Simulation summary

Formula, System, Theory, Remark, "−E_form per atom of the adsorbed cluster, relative to isolated adatoms (positive = stable) [eV]", "Adatom detachment energy (one atom, final state an isolated adatom) [eV]", Energy per atom relative to the bulk metal [eV], Binding energy per atom relative to free atoms (positive = bound) [eV]
"a 3-atom Cu cluster on Ru(0001), with a quarter layer of O in hcp hollows (2×2)", "lowest form found, unreacted with the surface", DFT-PBEsol, the same calculation in r2SCAN+rVV10 missed its lab check, 0.29, 0.60, 0.63, 3.45